DFT results

[BEEF-vdW against the same mixture] trigonal sodium strontium copper phosphide NaSrCu2P2 in P-3m1, No. 164, compare: mixture: ΔE vs. competing-phase mixture (BEEF-vdW) = 17 meV/atom
[DFT-r2SCAN] YbHg2 in P6/mmm: ρ_calc = 13.08 g/cm^3, formation energy with respect to competing phases = -9 meV/atom, E_coh = 1.50 eV per atom, N(EF) = 0.73 per eV per atom
[DFT-r2SCAN] LuSF in P4/nmm: ρ_calc = 8.17 g/cm^3, formation energy with respect to competing phases = 23 meV/atom, E_coh = 5.94 eV per atom; vs measured: LuSF (hexagonal β, P63/mmc): density = 6.73 g/cm³ (X-ray density)
[DFT-r2SCAN] monoclinic SbS2 in C2/m, No. 12: magnetization M = 0.00 μ_B/atom
[DFT-r2SCAN] half-Heusler PbAuHo: ρ_calc = 12.25 g/cm^3, formation energy with respect to competing phases = -84 meV/atom, N(EF) = 0.04 per eV per atom
[r2SCAN+D4] NbO2Br in Pnma: theoretical minimum direct band gap = 2.14 eV
[r2SCAN+rVV10] rhombohedral GaGeSe in R-3m, No. 166: theoretical VBM–CBM gap = 0.56 eV
[DFT-PBE] rock-salt palladium hydride: ρ_calc = 10.11 g/cm^3, formation energy with respect to competing phases = 24 meV/atom, E_coh = 3.05 eV per atom, N(EF) = 0.25 per eV per atom; vs measured: cohesive energy = 3.29 eV per atom
[DFT-HSE06] rhombohedral PO2 in R3, No. 146, NSP calculation: ΔEf = -1.86 eV per atom
[DFT-r2SCAN] monoclinic thallium cadmium zirconium sulfide Tl2CdZrS4 in C2/c, No. 15: ΔEf = -1.05 eV per atom
[DFT-HSE06] monoclinic sodium antimonite in P21, No. 4: mean atomic volume = 16.1 Å³ per atom
[r2SCAN+rVV10] cubic cesium iridium indium hydride Cs2IrInH6 in Fm-3m, No. 225: ΔEf = -0.26 eV per atom
[DFT-r2SCAN] NpHfN2 in R-3m: magnetization M = 0.00 μ_B/atom
[DFT-HSE06] LiInSiTe4 in I-4: theoretical minimum direct band gap = 2.59 eV
[r2SCAN+U] rhombohedral yttrium cobalt aluminum oxide Y2CoAlO6 in R-3, No. 148: ΔEf = -3.13 eV per atom
[DFT-r2SCAN] TaCoSb in F-43m: magnetization M = 0.00 μ_B/atom
[DFT-r2SCAN] rhombohedral Ba-Tl compound BaTl6 in R-3, No. 148: solar absorptance of a flat surface = 23 %, −Re(ε)/Im(ε) at a wavelength of 633 nm = 1.05, reflectivity R(λ = 633 nm) = 76 %, visible light transmittance of a film 10 nm thick = 22 %, reflectivity difference ΔR between polarisations at λ = 633 nm = 0 points
[r2SCAN+rVV10] monoclinic Cs2GeS3 in C2/m, No. 12: ΔEf = -1.16 eV per atom
[r2SCAN+rVV10] hexagonal zinc hafnium nitride ZnHfN2 in P63mc, No. 186: Zn EFG Vzz = -6.27 10²¹ V/m², Zn quadrupolar asymmetry parameter ηQ = 0.00, highest nuclear quadrupole resonance frequency for ⁶⁷Zn = 5.55 MHz, quadrupole coupling constant of ⁶⁷Zn = 18.50 MHz
[DFT-r2SCAN] orthorhombic sodium gold arsenide Na2AuAs in Cmcm, No. 63: optical dielectric constant = 13.20
[r2SCAN+D4] I-copper tungsten sulfide: electron DOS mass = 1.94 mₑ, minimum energy separation to the next conduction band for states near the CBM = 0.06 eV, minimum directional electron effective mass = 1.05 mₑ, heaviest principal electron mass = 8.71 mₑ, CB to CB+1 separation ΔE at the CBM k-point = 0.16 eV, hole DOS mass = 2.30 mₑ
[PBEsol, Reuss's bound at 300 K] trigonal sodium barium mercury antimonide Na2BaHgSb2 in P3m1, No. 156: Reuss-averaged bulk modulus at 300 K (PBEsol) = 29 GPa
[DFT-r2SCAN] orthorhombic Li2K2GeSe4 in C222, No. 21: ρ_calc = 3.44 g/cm^3, formation energy with respect to competing phases = 23 meV/atom, E_coh = 3.23 eV per atom
[r2SCAN+rVV10] cubic Y-Rh-Bi compound YRhBi in F-43m, No. 216: ρ_calc = 9.25 g/cm^3, formation energy with respect to competing phases = 14 meV/atom, E_coh = 5.08 eV per atom, N(EF) = 0.94 per eV per atom
[r2SCAN+rVV10] triclinic YP8I3 in P-1, No. 2: electron DOS mass = 0.55 mₑ, minimum directional electron effective mass = 0.08 mₑ, heaviest principal electron mass = 14.4 mₑ, CB to CB+1 separation ΔE at the CBM k-point = 0.62 eV, hole DOS mass = 0.78 mₑ, smallest principal effective mass of holes = 0.08 mₑ
[DFT-r2SCAN] Sc2PbC in P63/mmc: mean atomic volume = 18.8 Å³ per atom
[r2SCAN+D4] monoclinic ordered W0.5Mo0.5O3 in Pm, No. 6 (remark: or more): heaviest principal electron mass = 50 mₑ, largest principal effective mass of holes = 50 mₑ
[DFT-r2SCAN] hexagonal copper sulfide Cu3S2 in P63/mmc, No. 194: ΔEf = -0.23 eV per atom
[the learned potential PET-OMATPES, at its own relaxed structure and not DFT's] cubic Ac-Ni-Sn compound Ac2NiSn in Fm-3m, No. 225: volume after relaxation with a machine learning potential = 30.45 Å³ per atom, E_f (MLIP energies, MLIP-relaxed geometries) = -0.305 eV per atom, machine-learned force field energy above the hull of competing phases at MLFF-optimised geometries = 282 meV/atom
[DFT-r2SCAN] orthorhombic Re-Ru-Os compound ReRuOs2 in Pmm2, No. 25: ΔEf = -0.07 eV per atom
[G0W0 with spin-orbit coupling] orthorhombic barium hydroxide iodide in Pnma, No. 62: theoretical VBM–CBM gap = 6.17 eV
[DFT-r2SCAN] rhombohedral lithium chromium selenide LiCrSe2 in R-3m, No. 166: magnetization M = 0.00 μ_B/atom